| Crystal | Space group | Theory | Free-carrier plasma energy without interband screening [eV] | Smallest principal Drude plasma energy ħω_p [eV] | Lowest plasmon energy [eV] | LSPR quality factor −ε′/ε″ (λ = 633 nm) | Solar absorptance at zero transmittance [%] | Daylight transmittance of a 10 nm film [%] |
|---|---|---|---|---|---|---|---|---|
| orthorhombic In1 Pd2 Sr2 | Immm | r2SCAN | 4.11 | 2.63 | 6.80 | 0.60 | 39 | 45 |